Calculated properties

We ran r²SCAN on hafnium tin carbide in R-3m, rhombohedral and found that its ΔHf is -0.77 eV/atom.
We ran r2SCAN+rVV10 on K3InAs2 in Ibam, orthorhombic and found that its ΔHf is -0.60 eV/atom.
When Li5BiS4 in Immm, orthorhombic is calculated with r²SCAN, the ΔHf is -1.19 eV/atom.
We ran r²SCAN on Hf5Sn3 in P63/mcm, hexagonal and found that its ΔHf is -0.43 eV/atom.